1. diamond cubic Si, defect pair of a substitutional Se atom and an interstitial F atom, charge 0, spin 1/2, about Cs symmetry, nucleus: Si with 4 Si at 2.34 to 2.36 Å, 5.79 Å from the atom with the most spin, mean of 2 alike: PBEsol on HSE06 geometries (remark: probably depends on the cell's size; sensitive to the k-mesh; the isotropic part lacks core polarization) isotropic ²⁹Si hyperfine coupling a -15.9 MHz, axial ²⁹Si hyperfine coupling b (A∥ = a + 2b) -0.19 MHz